Computed values

With DD-PBE0 on HSE06 geometries, we obtain for a Ga dopant on an Al site adjacent to a C dopant on a N site in wurtzite AlN (P63mc, hexagonal) (charge +1, spin 1, about C1 symmetry, nucleus: N with 3 Al at 1.89 to 1.90 Å and 1 Ga at 1.94 Å, 3.11 Å from the atom with the most spin) an a_iso(¹⁴N) of 2.00 MHz, a ¹⁴N anisotropic hyperfine constant b (A∥ = a + 2b) of 2.20 MHz, a ¹⁴N nuclear quadrupole coupling constant of 1.42 MHz and a Voronoi atomic spin population ρ of 0.077 electrons.